orthorhombic Cu3Ca2Si5 (Ibam) by HSE06 hybrid DFT -> computed band gap 0.00 eV
orthorhombic MnAg2SiSe4 (Pmn21) by HSE06 hybrid DFT -> computed band gap 1.96 eV
monoclinic LaSb5O9 (Cm) by HSE06 hybrid DFT -> computed band gap 3.09 eV
TiNb2C3 (C2/m) by r2SCAN meta-GGA -> computed band gap 0.00 eV